We ran r2SCAN ΔSCF on r2SCAN+rVV10 geometries on a C atom (in C4H10Ga; bonded to 3 H and C; one of 2 alike) of reacted GaEt3 (split into C4H10Ga (on O) and C2H5 (on Zn)) on hydroxyl-covered wurtzite-type ZnO(0001) bearing 5.6 bridge-bonded OH groups per square nanometer (coverage 0.92 per nm²) (remark: its lab check passed, but had no case like this; the slab has an unscreened polarization field; the slab's own field lowers the top's lines by roughly 0.2 eV against the substrate's; other products may be lower) and found that its core-level C 1s binding energy (from the vacuum level of the adsorbate-free surface, calibrated to one measured line) is 287.94 eV.
We ran r2SCAN ΔSCF on r2SCAN+rVV10 geometries on a C atom (bonded to 2 H, O and C; one of 5 alike) of intact adsorbed Nb(OEt)5 on α-Al$_{2}$O$_{3}$ (0001) (hydroxylated, bridging OH: 15.3 nm⁻²) (coverage 0.73 per nm²) (remark: its lab check passed, but had no case like this) and found that its core-level C 1s binding energy (from the vacuum level of the adsorbate-free surface, calibrated to one measured line) is 290.78 eV.
When a C atom (bonded to 2 C and N) of intact adsorbed aniline on non-crystalline Si$_{3}$N$_{4}$ with 4.3 F and 4.3 NH terminations per nm² (coverage 0.86 per nm²) is calculated with r2SCAN ΔSCF on r2SCAN+rVV10 geometries (remark: its lab check passed, but had no case like this; one small patch, and a learned potential made the glass; the surface is metastable, as it has a lower form), the core-level C 1s binding energy (from the vacuum level of the adsorbate-free surface, calibrated to one measured line) is 291.25 eV.
When a C atom (in C10H26MoN3O; bonded to 3 H and N; one of 2 alike) of the adsorbed product of the step O-Mo(NtBu)2(NMe2)* + H2O → O-Mo(NtBu)(NHtBu)(NMe2)(OH)* (earlier: Mo(NtBu)2(NMe2)2 binds at O-H and loses NMe2 as HNMe2) on (101) face of alpha-cristobalite SiO$_{2}$ carrying 4.9 hydroxyls per square nanometre as single silanols (coverage 0.61 per nm²) is calculated with r2SCAN ΔSCF on r2SCAN+rVV10 geometries (remark: its lab check passed, but had no case like this; the product may have lower forms), the core-level C 1s binding energy (from the vacuum level of the adsorbate-free surface, calibrated to one measured line) is 291.17 eV.
When a C atom (bonded to H, 2 C and Hf) of intact adsorbed HfCp(NMe2)3 on adsorbate-free CoSi$_{2}$(111) cut to expose an intact Si-Co-Si sandwich layer (coverage 0.91 per nm²) is calculated with PBEsol ΔSCF on r2SCAN+rVV10 geometries (remark: its lab check passed, but had no case like this; partly dissociated, with a bond stretched by over 18%; the hole is probably overscreened in this small cell; a charge-transfer final state, so the main line may lie higher), the core-level C 1s binding energy (from the Fermi level, calibrated to one measured line) is 284.19 eV.
When a C atom (bonded to 3 H and N; one of 8 alike) of intact adsorbed Zr(NMe2)4 on silicon (100) surface (2×1) whose dimers each carry one hydrogen atom and one NH$_{2}$ group, with all the groups on the same side of the row (coverage 0.85 per nm²) is calculated with PBEsol ΔSCF on r2SCAN+rVV10 geometries (remark: its lab check passed, but had no case like this), the core-level C 1s binding energy (from the vacuum level of the adsorbate-free surface, calibrated to one measured line) is 289.69 eV.
We ran r2SCAN ΔSCF on r2SCAN+rVV10 geometries on a C atom (bonded to 3 H and C) of intact adsorbed EtI on clean W(110) (coverage 0.88 per nm²) (remark: its lab check passed, but had no case like this; at best metastable, as a reacted form is lower) and found that its core-level C 1s binding energy (from the Fermi level, calibrated to one measured line) is 284.91 eV.
When a C atom (in C2H5Zn; bonded to 2 H, C and Zn) of reacted ZnEt2 (split into C2H6OZn (with OH from the slab, on O) and C2H5 (on Ge)) on germanium (100) surface (2×1) whose dimers each carry one hydrogen atom and one OH group, with all the groups on the same side of the row (coverage 0.78 per nm²) is calculated with PBEsol ΔSCF on r2SCAN+rVV10 geometries (remark: its lab check passed, but had no case like this; other products may be lower), the core-level C 1s binding energy (from the vacuum level of the adsorbate-free surface, calibrated to one measured line) is 288.50 eV.
We ran r2SCAN ΔSCF on r2SCAN+rVV10 geometries on a C atom (bonded to 3 H and C) of intact adsorbed EtSH on clean Pt(111) (coverage 0.94 per nm²) (remark: its lab check passed, but had no case like this) and found that its core-level C 1s binding energy (from the Fermi level, calibrated to one measured line) is 284.37 eV.
We ran PBEsol ΔSCF on r2SCAN+rVV10 geometries on a C atom (bonded to H and 2 C; one of 5 alike) of intact adsorbed aniline on bare zinc-blende ZnS(110) (coverage 0.82 per nm²) (remark: its lab check passed, but had no case like this) and found that its core-level C 1s binding energy (from the vacuum level of the adsorbate-free surface, calibrated to one measured line) is 290.16 eV.
When a C atom (in C6H14O2Ti; bonded to 3 H and C; 2.4 Å above the adsorbate-free surface's top heavy atom; one of 2 alike) of the adsorbed product of the step O-H* + O-Ti(OiPr)3* → (O)2Ti(OiPr)2* + iPrOH (earlier: Ti(OiPr)4 binds at O-H and loses OiPr as iPrOH) on hydroxylated monoclinic HfO$_{2}$ ($\bar{1}$11) facet with 2.3 terminal OH and 2.3 μ-OH groups per nm² (coverage 0.76 per nm²) is calculated with HSE06 ΔSCF on r2SCAN+rVV10 geometries (remark: its lab check passed, but had no case like this; the product may have lower forms), the core-level C 1s binding energy (from the vacuum level of the adsorbate-free surface, calibrated to one measured line) is 289.43 eV.
When a C atom (in C5H7O2; bonded to H and 2 C, and to Ir of the surface) of the adsorbed product of the step Cu(acac)2 → Cu(acac)* + acac* on clean Ir(111) (coverage 0.98 per nm²) is calculated with PBEsol ΔSCF on r2SCAN+rVV10 geometries (remark: its lab check passed, but had no case like this; the product may have lower forms), the core-level C 1s binding energy (from the Fermi level, calibrated to one measured line) is 284.28 eV.
We ran PBEsol ΔSCF on r2SCAN+rVV10 geometries on a C atom (bonded to O, and to N and Ga of the surface) of intact adsorbed CO on clean GaN(10$\bar{1}$0) surface (coverage 1.01 per nm²) (remark: its lab check passed, but had no case like this) and found that its core-level C 1s binding energy (from the vacuum level of the adsorbate-free surface, calibrated to one measured line) is 291.57 eV.
When a C atom (bonded to H and 2 C, and to Cu of the surface) of intact adsorbed hexafluoroacetylacetone (enol) on clean Cu(100) (coverage 0.99 per nm²) is calculated with PBEsol ΔSCF on r2SCAN+rVV10 geometries (remark: its lab check passed, but had no case like this), the core-level C 1s binding energy (from the Fermi level, calibrated to one measured line) is 284.41 eV.
We ran HSE06 ΔSCF on r2SCAN+rVV10 geometries on a C atom (in C6H17HfN2O; bonded to 3 H and N; one of 2 alike) of the adsorbed product of the step O-Hf(NEtMe)3* + H2O → O-Hf(NEtMe)2(OH)* + HNEtMe (earlier: Hf(NEtMe)4 binds at O-H and loses NEtMe as HNEtMe) on hydroxylated monoclinic ZrO2(001), with 7.5 bridging OH per nm² (coverage 0.93 per nm²) (remark: its lab check passed, but had no case like this; the product may have lower forms) and found that its core-level C 1s binding energy (from the vacuum level of the adsorbate-free surface, calibrated to one measured line) is 290.21 eV.
We ran r2SCAN ΔSCF on r2SCAN+rVV10 geometries on a C atom (bonded to 3 H and F) of intact adsorbed CH3F on clean TiN(100) surface (coverage 0.86 per nm²) (remark: its lab check passed, but had no case like this; the hole is probably overscreened in this small cell) and found that its core-level C 1s binding energy (from the Fermi level, calibrated to one measured line) is 288.22 eV.